Calculated properties

* [Sr(C3H2O4)(OH)(H2O)5]⁻(aq), roughly dodecahedral, singlet, ligand bound by 2 carboxyl O; ligand, in any protonation state: malonate: B3LYP-D4/C-PCM with no outer waters shortest bond length from Sr to the ligand's carboxyl O 2.593 Å, longest bond length from Sr to the ligand's carboxyl O 2.601 Å, shortest bond length from Sr to water 2.551 Å, longest bond length from Sr to water 2.660 Å, bond length from Sr to hydroxide 3.056 Å